First-principles data

Within LAK on r2SCAN geometries, heavily doped Si (Fd-3m) with Sb substituting for 1.85% of the host atoms (9.2×10²⁰ cm⁻³) (periodically repeated neutral dopants, lattice constants fixed at the undoped r2SCAN values, no SOC) (remark: not checked against measurements) is found to have a VBM shift upon doping, with host-core alignment of -0.046 eV, an unfolded spectral weight of the valence band maximum of 99 %, a Sb character of the VBM of 3.9 %, a doping-induced conduction band edge shift (aligned at the host cores) of -0.070 eV, a Bloch character retained by the conduction band edge of 98 % and a Sb share of the CB edge of 5.2 %.